crystal & symmetry & system & theory & remark & result \\
\hline
(010) Ba$_3$Bi$_2$Se$_6$ surface & C2/m, monoclinic & Ba$_3$Bi$_2$Se$_6$-terminated, with Ba$_3$Bi$_2$Se$_6$ beneath, from the bulk band edges & r2SCAN+rVV10 & - & conduction band minimum below the vacuum level 3.80 eV \\
α-dibismuth trimolybdenum dodecaoxide & - & point defect Cl$_{O}$, reduced coordinates (0.38, 0.21, 0.43), position 4e & r2SCAN with HSE06 band edges & - & ZPL (h⁺ capture at q = 0) 2.86 eV; relaxation energy for hole capture in charge state 0 0.89 eV; average vibrational quantum for hole capture by a center of charge 0 67 meV; classical activation energy for non-radiative capture of a hole by the defect with charge 0 1.08 eV; emission maximum assuming radiative hole capture by a center of charge 0 1.96 eV; emission linewidth at room temperature for hole capture by the 0 charge state 0.62 eV \\
Sc$_2$WO$_6$ & P4$_2$/mnm, tetragonal & point defect W$_{Sc}$ & HSE06 & - & transition level ε(3+/2+) measured from the VBM 3.00 eV; transition level ε(3+/2+) measured down from the CBM 0.93 eV; transition level ε(2+/+) measured from the VBM 3.07 eV; transition level ε(2+/+) measured down from the CBM 0.86 eV; transition level ε(+/0) measured from the VBM 3.33 eV; transition level ε(+/0) measured down from the CBM 0.60 eV \\
germanium ditelluride (GeTe$_2$) & I$\bar{4}$2d, tetragonal & (101) surface plane, terminated by half a layer of Te, with Te and Ge beneath & r2SCAN+rVV10 & - & γ$_{avg}$ 0.33 J/m²; average isotropic surface stress (positive = tensile) 0.4 N/m \\
(001) CaMgSnO$_4$ surface & Imma, orthorhombic & Sn$_2$O$_4$-terminated, with Ca beneath, from the bulk band edges & r²SCAN & - & ionization potential 6.55 eV \\
(111) CaIr$_2$B$_2$ surface & Fddd, orthorhombic & Ca-terminated, with B beneath & r²SCAN & - & WF 3.47 eV \\
BaPdTeO$_6$ & P312, trigonal & point defect La$_{Ba}$ & r2SCAN with HSE06 band edges & further charges may be stable & number of unpaired electrons in the +1 charge state 0.00; number of unpaired electrons in the 0 charge state 1 \\
silver sulfite (Ag$_2$SO$_3$) & P2$_1$/c, monoclinic & point defect Ca$_{Ag}$, Wyckoff 4e, fractional coordinates (0.07, 0.02, 0.2), defect formation energy minimized over allowed chemical potentials & r2SCAN with HSE06 band edges & further charges may be stable & defect formation enthalpy with the Fermi energy at midgap 2.80 eV \\
K$_3$(CO$_3$)F & R$\bar{3}$c, rhombohedral & point defect Vac$_{O}$, at the chemical potential limit most favorable to the defect & r2SCAN with HSE06 band edges & further charges may be stable & defect formation energy at the valence band maximum (q = +2) -2.12 eV; defect formation energy at the valence band maximum (q = +1) -1.28 eV; defect formation energy at the valence band maximum (q = 0) 1.09 eV \\
Al2O3 & - & In migration by the vacancy mechanism, corundum, on Al's site, paired with a vacancy of Al, charge -3 & RPA+ on r2SCAN's orbitals & this method missed its lab check & 3D migration barrier 2.73 eV \\
LaCuSe2 & P21/c & Mn on Cu's site & r2SCAN with HSE06 band edges & further charges may be stable & transition level ε(+/0) measured from the VBM 1.42 eV; transition level ε(+/0) measured down from the CBM 0.31 eV \\
FeNi3 & C2/m & (001) surface, ending in Ni over Fe & r²SCAN & - & WF 4.64 eV \\